Calculated properties

At the r²SCAN with semicore states level, amorphous 3:2:1 indium-gallium-zinc oxide (non-defective) (remark: such values missed their lab check; a learned potential made the glass) shows a maximum mean magnitude of the ⁶⁷Zn nuclear quadrupole coupling constant C_Q over 8 quenched samples of 22.5 MHz, a 1σ dispersion of the mean absolute C_Q(⁶⁷Zn) over 8 quenched samples of 0.6 MHz, a gallium-71 mean absolute C_Q (average of 8 quenched samples) of 17.6 MHz, a mean size of the quadrupole coupling C_Q of ⁷¹Ga, lowest of 8 quenched samples of 15.7 MHz, an average magnitude of the ⁷¹Ga quadrupole coupling constant C_Q, maximum of 8 quenched samples of 19.4 MHz and a 1σ scatter of the mean quadrupole coupling constant magnitude C_Q of ⁷¹Ga over 8 quenched samples of 1.2 MHz. According to DD-PBE0 on HSE06 geometries, the Os(Zn) defect in zincite (ZnO) (charge +3, spin 1/2, about Cs symmetry, nucleus: Zn with 4 O at 1.95 to 2.08 Å, 3.43 Å from the atom with the most spin) (remark: the isotropic part lacks core polarization) has a ⁶⁷Zn isotropic hyperfine interaction A_iso of 6.80 MHz and an axial hyperfine parameter b(⁶⁷Zn) (where A∥ = a + 2b) of 0.82 MHz. At the PW6B95-D3(BJ)//ωB97X-D3(BJ) level, the gas-phase abstraction Ti(CH3)Cl3 + SiH3 → Ti(CH3)Cl2 + SiH3Cl (remark: the same calculation in ωB97M-V missed its lab check on transition metals' reaction enthalpies) shows an enthalpy of reaction at 298 K of -54.8 kJ/mol. According to HSE06, V_O with added F near the a-Al2O3/a-SiO2 interface (1.2 Å into the a-Al2O3 from interface 2) (remark: one site in one model; a lower structure may be missing; not checked against measurements) has a binding energy versus interstitial F 4.7 Å into amorphous SiO2, positive if bound, p-type limit with EF at the a-Al2O3 VBM of 2.97 eV and an Eb (positive if bound) vs. interstitial F 4.7 Å into amorphous SiO2, EF at mid-gap of amorphous Al2O3 of 2.97 eV. According to RPBE//rev-vdW-DF2, SiH3CH3* dissociating to SiH2CH3* + H* on Co/Si-terminated CoSi(100) at 1.3 iPr-amd/nm² (1.56 nm² cell, iPr-amd: N,N'-diisopropylacetamidinate) (remark: not checked against measurements; it may split as it lands) has a ΔE_rxn (species adsorbed separately) of -0.40 eV. According to B3LYP-D4/C-PCM, the first transition state in the aqueous cleavage of the Si-N bond of Si(NH2)2-NH in the ring Si(NH2)2NH(SiH2NH)3 (a cluster model of silicon nitride) by acid hydrolysis with H3O⁺ (3 further explicit waters, etchant at 1 mol/L, associative path; at this point: Si-O forms) has a distance between the central Si and the leaving N of 1.719 Å, an imag. freq. (abs. value) of 80 cm⁻¹, a d(Si–O) of the forming bond of 2.293 Å and a forming bond–leaving group bond angle of 85 °. According to r²SCAN+rVV10, an Al atom (in C2H6Al; bonded to 2 C, and to 2 O of the surface) of the adsorbed product of the step O-H* + AlMe3 → O-AlMe2* + CH4 on hydroxylated (111)-oriented slab of bixbyite Y2O3 with 3.1 bridged OH groups per nm² (surface coverage 0.52 nm⁻²) (remark: the product may have lower forms) has a length of the shortest aluminum–carbon bond of 1.97 Å, a longest Al–C bond of 1.99 Å, a shortest Al–O_surf bond distance of 1.79 Å, a longest adsorbate–surface Al–O bond of 1.85 Å and a z − z(top heavy atom of the adsorbate-free surface) of 1.4 Å. According to r²SCAN+rVV10, the reaction Si-N + HCl → Si-Cl + H-N of one molecule with one Si-N bond in amorphous Si2N2O (at one 1.76 Å bond picked as typical, with the attacked Si bonded to 1 O and 3 N, and the leaving N to 3 Si at angles of 134° and 139° to the bond, before the molecule comes) (remark: a learned potential made the glass) has a partial charge of the attacked silicon from Bader analysis of 3.11 e and a Bader charge on the leaving N atom of -2.26 e. At the r²SCAN on a learned potential's geometries level, an added boron atom in amorphous W2N (results from individual cells averaged) (remark: a learned potential made the glass) shows a mean elementary jump distance along the easiest system-spanning path of 1.3 Å. At the rev-vdW-DF2//r²SCAN+rVV10 level, the etch step (*O)2SiF2 + CF3(g) → (*O)SiF2(CF3) + *O• (CF3• breaking the Si-O back bond, from the Si side; once the site has reacted with 1 HF) on low-cristobalite SiO2(101) surface with 4.9 F per 100 Å² (simulation box with 1.63 nm² in-plane area) (remark: r2SCAN+rVV10 missed its lab check on barriers; a lower path may exist; semilocal DFT tends to lower or remove radicals' barriers) shows an intrinsic activation barrier (referenced to the adsorbed reactants) of 2.32 eV, an ETS (relative to separated reactants) of 2.16 eV, a reverse activation energy of 0.11 eV and an effective activation energy Ea,eff (greatest rise from any state to any later state) of 2.32 eV. At the HSE06 level, the Mg(i) defect in zinc-blende BN (zero net charge) (remark: from a small supercell, whose images affect the defect strongly) shows a Mg self-force constant along the softest principal axis of 30.0 eV/Å², an intermediate principal on-site spring constant k_mid of magnesium of 30.7 eV/Å² and a largest eigenvalue of the on-site force-constant matrix of Mg of 62.9 eV/Å². At the HSE06 on r²SCAN geometries level, a Zn atom (bonded to 4 O; 3.89 Å from the defect) at an O vacancy holding one H (charge -1; as H on metal; the missing O was bonded to 2 Ga and 1 Zn; nearest metals Ga at 1.2 Å, Ga at 1.8 Å, Zn at 2.1 Å, Ga at 3.4 Å and Ga at 3.7 Å) in amorphous Ga-Zn-O with Ga:Zn = 1:1 (remark: such values missed their lab check; a learned potential made the glass; metals trap two of the electrons) shows a ⁶⁷Zn quadrupole coupling C_Q (eQV_zz/h) of 25.8 MHz. At the HSE06 ΔSCF on r²SCAN geometries level, an O atom (of a hydroxyl; neighbours Ga at 2.08 Å (which has 5 O), In at 2.18 Å (5 O), In at 2.38 Å (6 O); H at 0.989 Å; 0.99 Å from the defect) at interstitial H (charge +1; as a hydroxyl; nearest metals Ga at 2.4 Å, Zn at 2.5 Å, In at 2.6 Å, In at 2.8 Å and Zn at 3.4 Å) in amorphous 1:4:1 indium-gallium-zinc oxide (remark: a learned potential made the glass; without the cell's charged background, about 0.2 eV higher per unit of positive charge) shows an O 1s core-level binding energy shift relative to the O average in the defect-free film of 1.64 eV. According to r²SCAN with semicore states, an O atom (bonded to 3 Ga at 1.85 to 1.94 Å) in amorphous Ga2O3 (a-Ga2O3) (pristine structure from quench run 8) (remark: such values missed their lab check; a learned potential made the glass) has a ¹⁷O quadrupole coupling C_Q (eQV_zz/h) of 5.14 MHz. At the optB88-vdW//rev-vdW-DF2 level, SiH2I2* → SiH2I* + I* on Cl-precovered, Si-terminated TaSi2(10-12) (9.2 Cl/nm²) (slab area 1.53 × 10⁻¹⁴ cm² per cell) (remark: the same calculation in rev-vdW-DF2 missed its lab check on clean surfaces' barriers; the layer has a lower arrangement that the search missed; the barrier may be too high, as the path starts above the reactants' lowest state; the surface itself rearranges; counts from the reactant's rearranged layer; the top may be too high, as its layer is in a higher form than the reactant's; may include a further rebuilding of the surface; the layer is metastable; DFT didn't follow the whole path) shows an apparent activation barrier, referenced to the gas-phase reactant of 2.07 eV. At the harmonic transition-state theory on optB88-vdW//rev-vdW-DF2 level, the surface reaction HF* + O* → OH* + F* on the Rh(100) surface (remark: the same calculation in rev-vdW-DF2 missed its lab check on barriers; a lower minimum than the products' lies just after the saddle; the saddle is mainly another motion than the bond's breaking) shows a log10 of the reverse rate coefficient in s⁻¹ per surface site at 300 °C, for unit coverages of the reacting species of 9.2. At the HSE06 level, Si on Ga's site near the interface of Si3N4 on the polar faces of Al0.25Ga0.75N (3.9 Å into the Al0.25Ga0.75N from interface 2, the N face, (000-1), of Al0.25Ga0.75N against Si3N4, at a site bonded to 4 N) (remark: one site in one model; shallow levels aren't counted) shows a charge state with the lowest formation energy at every Fermi level in the Al0.25Ga0.75N gap of 1 e. At the r²SCAN level, an In atom (bonded to 6 O; 3.24 Å from the defect) at interstitial H (charge -1; as a hydroxyl; nearest metals Zn at 2.4 Å, In at 2.5 Å, Zn at 2.6 Å, In at 2.7 Å and Zn at 2.7 Å) in amorphous In-Zn-O with In:Zn = 1:2 (remark: such values missed their lab check, which had only other elements; a learned potential made the glass; it may ionize in a larger cell; metals trap two of the electrons, and in HSE06 such forms are almost never as stable as charge +1) shows a ¹¹⁵In nuclear quadrupole coupling constant (C_Q) of -229 MHz and an asymmetry parameter of the nuclear quadrupole interaction of 0.63. According to rev-vdW-DF2, the reaction CH3NH* → CH3* + NH* on Al/Ru-terminated RuAl(110) (remark: not checked against measurements) has a ΔE_rxn (species adsorbed separately) of -0.57 eV. According to HSE06-D3(BJ)//r²SCAN+rVV10, the etch step *Cu + *OH + HCl(g) → *Cu-Cl + H2O(g) (HCl turning OH into H2O; once the site has reacted with 1 HCl) on clean (111) facet of Cu2O (simulation box with 1.24 nm² in-plane area) (remark: not checked against measurements; a barrierless path may exist; a higher saddle may lie on the way; other bonds change too; the saddle covers only a later part of the step; the surface is metastable, as it has a lower form) has an intrinsic activation barrier (referenced to the adsorbed reactants) of 0.01 eV, an ETS (relative to separated reactants) of -0.53 eV and an effective activation energy Ea,eff (largest rise from any state to any subsequent state, desorption included) of 0.45 eV. At the r²SCAN level, In dopant on the Si sublattice at the C core of the 90° Shockley partial on the basal plane in SiC (space group P6_3mc) (4H polytype, Burgers vector 1/3⟨1-100⟩, line along ⟨11-20⟩, glide plane (0001), core structure: glide set, with the single-period reconstruction, one defect per 12.3 Å of line) (remark: this method missed its lab check in Si) shows a dislocation binding energy of the defect with charge -1, positive if attractive of 1.12 eV and a dislocation binding energy of the defect with charge 0, positive if attractive of 1.31 eV. According to rev-vdW-DF2, solid Al3Dy(Me)12 (molecular solid crystallizing in P21/c, primitive cell containing 8 formula units) has a volumetric mass density of 1.405 g/cc and a length of the unique-axis lattice vector of 17.381 Å. According to DD-RSH-CAM, the Na(Al) defect in Al7BN8 (space group Cm) (alloy with ordered site occupancy, 4b crystallographic site with 4 adjacent nitrogen atoms, 1.90 Å away on average) (remark: a lower state may be missing) has a ZPL position for electron capture by a center of charge -1 of 3.41 eV, a Franck–Condon shift for electron capture at charge -1 of 0.87 eV, a mean phonon energy Eph for capture of an electron by the -1 charge state of 81 meV, a S (Huang–Rhys, lower bound) for e⁻ capture at q = -1 of 10.8, a classical barrier for nonradiative electron capture in the -1 charge state of 1.84 eV and a photoluminescence peak energy for radiative recombination of a conduction-band electron with the defect in charge state -1 of 2.54 eV. According to HSE06, interstitial H near the interface of amorphous Al2O3 on bixbyite In2O3(001) (2.3 Å into the bixbyite In2O3 from interface 1, bonded to 1 O at charge +1, bonded to 2 In at charge -1) (remark: one site in one model; its depth differs with its charge; this method missed its lab check) has an effective electron correlation energy, U_eff, of the defect in charge state 0 of -3.83 eV.